At the DFT-r2SCAN level, a Zn atom (neighbours O at 1.87, 1.87 and 2.08 Å; nearest metal Zn at 2.92 Å; 2.12 Å from the defect) at an O vacancy (charge +1; the missing O was bonded to 1 Ga and 2 Zn; nearest metals Ga at 1.8 Å, Zn at 2.1 Å, Zn at 2.1 Å, Zn at 3.2 Å and Zn at 3.5 Å) in amorphous InGaZnO4 (cooled at 3 K/ps) (remark: a learned potential made the glass; this form is never the stable one in HSE06) shows a s-like net spin within the atom's PAW radius of -0.001 electrons, a p-projected spin density integrated over the atomic PAW sphere of 0.008 electrons and a spin-up minus spin-down d occupation in the atom's PAW sphere of 0.021 electrons.